3C-CSi in F-43m, W-on-Si substitution by DD-RSH-CAM → W–C nearest-neighbour bond length for charge +2 1.94 Å, off-center displacement of W (charge state +2) 0.01 Å, W–C nearest-neighbour bond length for charge +1 1.98 Å, off-center displacement of W (charge state +1) 0.00 Å, W–C nearest-neighbour bond length for charge 0 2.02 Å, off-center displacement of W (charge state 0) 0.01 Å